1. tetragonal barium titanate, Ti-site Ni: DD-RSH-CAM (remark: the perfect host is probably unstable at 0 K; this charge state isn't settled) distance from the Ni atom to its nearest neighbour, O (charge +2) 1.90 Å, displacement of the Ni atom from the lattice site (charge +2) 0.56 Å, distance from the Ni atom to its nearest neighbour, O (charge +1) 2.04 Å, displacement of the Ni atom from the lattice site (charge +1) 0.22 Å